formula, space group, theory, "calculated band gap by G0W0, before the exciton [eV]"
MgZnSnO4, P4122, "G0W0@r2SCAN, before the exciton", 4.74
2H-silicon carbide, -, "G0W0@r2SCAN, before the exciton", 3.51
Sc2S3 (scandium(III) sulfide), Fddd, "G0W0@r2SCAN, before the exciton", 2.50
Cs4BaI6, R-3c, "G0W0@r2SCAN, before the exciton", 6.34
HfNF, P21/c, "G0W0@r2SCAN, before the exciton", 4.02
MgCd3Te4, P-43m, "G0W0@r2SCAN, before the exciton", 2.32
Zn4Se3S, P-43m, "G0W0@r2SCAN, before the exciton", 2.94
Ti4SnO10, P-1, "G0W0@r2SCAN, before the exciton", 3.53
Y2O2(O2), C2/m, "G0W0@r2SCAN, before the exciton", 6.49
ThTa2O7, Imma, "G0W0@r2SCAN, before the exciton", 5.11
Te2SeO7, Pmn21, "G0W0@r2SCAN, before the exciton", 5.20
Ca7Hf12SnO32, Cm, "G0W0@r2SCAN, before the exciton", 4.94
Na5Hf2F13, C2/m, "G0W0@r2SCAN, before the exciton", 11.50